DFT results

When the etch step (*O)SiF3 + CH3F(g) → *OCH3 + SiF4(g) (CH3F breaking the last Si-O back bond; once the site has reacted with 1 HF) on low-quartz SiO2 (0001) surface covered with geminal silanols at 9.7 OH groups per nm² (1.44 nm² cell) is calculated with r2SCAN+rVV10 (remark: this method missed its lab check on barriers; other bonds change too), the energy barrier from the adsorbed reactants to the transition state is 3.90 eV, the transition-state energy relative to the separated reactants is 3.48 eV and the E_a,rev (from adsorbed products) is 3.40 eV.